Computed values

crystal; space group; system; experiment; method; remark; result
Ba2CuO2F; R-3m; -; -; TASK; -; average electron effective mass 1.12 m₀
L12 Au3Cu; -; +1% (110) biaxial strain; unstrained Au3Cu (ordered L1_2, Pm-3m): band gap 0 eV (metallic, no gap); HSE06; -; computed E_gap 0.00 eV
NbPdGa; P-6m2; -; -; r²SCAN; -; average volume per atom 15.7 Å3/atom
LuHOSe; P21/m; -; -; GGA-PBEsol; -; Debye temperature (elastic) 266.2 K
InGa3P2As2; R3m; -; -; PET-OMat-S (machine-learned potential); -; average volume per atom 23.7 Å3/atom
Pb2CdSnTe4; R3m; uniaxial ε_[0001] = +2%, ε_⊥ = 0; -; SevenNet-l3i5 (machine-learned potential); -; lowest zone-centre optic mode frequency (negative when imaginary) 13.82 1/cm
MgTeO4; I-4; -; -; HISS; doubtful; directional harmonic mean hole mass ⟨1/m_h*⟩⁻¹ 5.581 m₀
Ga4AlSb4As; Imm2; -; -; rMS-RPBEl; -; E_form -0.17 eV/atom